At the DD-PBE0 on HSE06 geometries level, the C_{i}-Sc_{Si} associate in 4H-SiC (4H polytype, charge 0, spin 1/2, on the quasi-cubic site of Si, about Cs symmetry, nucleus: C with 3 Si at 1.81 to 1.83 Å and 1 Sc at 2.11 Å, 3.03 Å from the atom with the most spin) shows a ¹³C isotropic hyperfine parameter a_iso of 5.38 MHz, an axial component b of the carbon-13 hyperfine tensor (A∥ = a + 2b) of 3.81 MHz and a local spin population from Voronoi analysis of 0.036 electrons. According to DD-PBE0 on HSE06 geometries, B on C's site next to Sn on C's site in C in Fd-3m (charge 0, spin 1/2, about C3v symmetry, nucleus: C with 4 C at 1.52 to 1.54 Å, 3.62 Å from the atom with the most spin, mean of 3 alike) has a ¹³C isotropic hyperfine parameter a_iso of 14.2 MHz, an axial component b of the carbon-13 hyperfine tensor (A∥ = a + 2b) of 2.21 MHz and a local spin population from Voronoi analysis of 0.016 electrons.